Calculated properties

scandium-doped zinc blende AlN, 37.5 at.% on the cation sublattice, 0 GPa, Al30Sc18N48 quasirandom supercell, single configuration; DFT-r2SCAN (remark: not checked against measurements); total energy difference with respect to the wurtzite phase 106.2 meV per formula unit
Ca/Si co-substituted AlN in the layered hexagonal phase, kept flat, with cation-site fractions of 8.33% and 8.33%, respectively, 0 GPa, Al40Ca4Si4N48 quasirandom supercell, single configuration; DFT (LDA) (remark: not checked against measurements); total energy difference with respect to the wurtzite phase 194.8 meV per formula unit
Ca/Ti co-doped zinc-blende AlN (8.33% Ca and 8.33% Ti, as fractions of cation sites), 0 GPa, Al40Ca4Ti4N48 quasirandom supercell, single configuration; DFT-r2SCAN (remark: not checked against measurements); total energy difference with respect to the wurtzite phase 51.6 meV per formula unit
layered hexagonal (held flat) AlN with Ca on 4.17% of the cation sites and Zr on 4.17% of the cation sites, stress-free, one quasi-random Al44Ca2Zr2N48 cell; DFT (LDA) (remark: not checked against measurements); total energy difference with respect to the wurtzite phase 156.7 meV per formula unit
lutetium-doped zinc blende Ga0.75Sc0.25N, 4.17 at.% on the cation sublattice, 0 GPa, Ga34Sc12Lu2N48 quasirandom supercell, single configuration; DFT-PBEsol (remark: not checked against measurements); total energy difference with respect to the wurtzite phase 55.8 meV per formula unit
magnesium-doped zinc blende ZnO, 4.17 at.% on the cation sublattice, 0 GPa, Zn46Mg2O48 quasirandom supercell, single configuration; HSE06 on r2SCAN+rVV10 geometries (remark: not checked against measurements); total energy difference with respect to the wurtzite phase 23.9 meV per formula unit
layered hexagonal GaN alloyed with Er (50% of the cation sublattice), flat layers imposed, 0 GPa, Ga24Er24N48 quasirandom supercell, single configuration; DFT (LDA) (remark: not checked against measurements); total energy difference with respect to the wurtzite phase 126.3 meV per formula unit
layered hexagonal AlN (layers constrained to be planar) co-doped with 2.08% Mg on the cation sublattice and 2.08% O on the anion sublattice, 0 GPa, Al47MgN47O quasirandom supercell, single configuration; DFT-PBEsol (remark: not checked against measurements); total energy difference with respect to the wurtzite phase 174.4 meV per formula unit
Zn/Ta co-doped rocksalt AlN with 33.3% Zn and 16.7% Ta on the cation sites, 0 GPa, Al24Zn16Ta8N48 quasirandom supercell, single configuration; r2SCAN+rVV10 (remark: this method missed its lab check); total energy difference with respect to the wurtzite phase 263.5 meV per formula unit
boron-doped zinc blende Al0.67Sc0.33N, 12.5 at.% on the cation sublattice, 0 GPa, Al26Sc16B6N48 quasirandom supercell, single configuration; DFT-PBEsol (remark: not checked against measurements); total energy difference with respect to the wurtzite phase 131.3 meV per formula unit
rock salt Al0.67Sc0.33N with Ga on 25% of the cation sites, stress-free, one quasi-random Al20Sc16Ga12N48 cell; DFT-r2SCAN (remark: the same calculation in r2SCAN+rVV10 missed its lab check); total energy difference with respect to the wurtzite phase 258.3 meV per formula unit
zinc blende Al0.83Sc0.17N with compensating cation and N vacancies on 4.17% and 4.17% of their respective sites, 0 GPa, Al38Sc8N46 quasirandom supercell, single configuration; r2SCAN+rVV10 (remark: not checked against measurements); total energy difference with respect to the wurtzite phase 71.0 meV per formula unit
zinc blende Al0.67Sc0.33N doped with Hf on 18.8% of cation sites, charge-compensated by cation vacancies on 6.25% of cation sites, 0 GPa, Al20Sc16Hf9N48 quasirandom supercell, single configuration; DFT-r2SCAN (remark: not checked against measurements); total energy difference with respect to the wurtzite phase 197.8 meV per formula unit
zb-Al0.75Sc0.25N with 18.8% of the cations replaced by Be and 6.25% of the N sites left vacant for charge compensation, 0 GPa, Al27Sc12Be9N45 quasirandom supercell, single configuration; DFT (LDA) (remark: not checked against measurements); total energy difference with respect to the wurtzite phase 74.4 meV per formula unit
halite-structured GaN with a cation-site Be occupancy of 6.25% and compensating nitrogen vacancies making up 2.08% of the N sublattice, 0 GPa, Ga45Be3N47 quasirandom supercell, single configuration; DFT-PBEsol (remark: the same calculation in r2SCAN+rVV10 missed its lab check); total energy difference with respect to the wurtzite phase 787.5 meV per formula unit
layered hexagonal (held flat) Ga0.75Sc0.25N with Gd on 16.7% of the cation sites, stress-free, one quasi-random Ga28Sc12Gd8N48 cell; DFT (LDA) (remark: not checked against measurements); total energy difference with respect to the wurtzite phase 159.3 meV per formula unit